- K2Li2SSe (space group P4mm, no. 99): LDA theoretical VBM–CBM gap 2.67 eV
- ordered Ba2Sb0.75As0.25 (space group Amm2, no. 38): r²SCAN+SOC electronic DOS in a window of about ±0.4 eV centered on the Fermi energy 0.558 states/eV per atom, enthalpy of mixing ΔH_mix from the I4/mmm end members Ba2As and Ba2Sb 7.310 meV per atom
- MgPt2Ni (space group Cmmm, no. 65): r²SCAN+SOC magnetic moment per atom 0.27 Bohr magnetons per atom
- YCoAl5 (space group P4/mmm, no. 123), +2% strain applied along the [100] axis: r2SCAN min. optical phonon freq. at Γ (imag. as negative) 155.4 cm^-1
- Cs2MoCl4Br2 (space group I4/mmm, no. 139): LDA ΔH_f -1.60 eV/atom
- CaYSbS (space group R3m, no. 160): LDA electronic DOS in a window of about ±0.2 eV centered on the Fermi energy 0.171 states/eV per atom, average band velocity magnitude at E_F 4.772 10⁵ m/s
- Zr2MoB6 (space group P6/mmm, no. 191): PBEsol ΔH_f -0.82 eV/atom
- CaAsPN4 (space group Cc, no. 9): LDA theoretical smallest valence-to-conduction band gap at the same k-point 3.301 eV
- Ba2N2F (space group C2/c, no. 15): PBEsol theoretical VBM–CBM gap 0.00 eV
- Ag2Cu3Al2 (space group C2/m), -2% uniaxial strain along [001]: r2SCAN min. optical phonon freq. at Γ (imag. as negative) 80.26 cm^-1
- AcHgO6I (space group P312, no. 149), +1.5% isotropic strain within the (0001) plane: r2SCAN (remark: without LO-TO splitting) maximum zone-center phonon frequency (no LO-TO splitting) 699 cm^-1
- PtIrAl2 (space group I-4m2, no. 119): PBEsol volume 14.1 Å³ per atom
- ScTaO4 (space group C2/c), -2.4% biaxial strain in the (001) plane: HSE06 (remark: without LO-TO splitting) maximum zone-center phonon frequency (no LO-TO splitting) 856 cm^-1
- Ta5Rh (space group P4/mmm, no. 123), +2% isotropic strain within the (001) plane: SCAN+rVV10 volume 17.1 Å³ per atom
- NaSr2CsCl6 (space group R3, no. 146), at the lattice parameters of NaSr2TlCl6: PBEsol theoretical VBM–CBM gap 5.12 eV
- NaRhS2 (space group P-3m1, no. 164), +1% strain applied along the [11-20] axis: PBEsol volume 17.6 Å³ per atom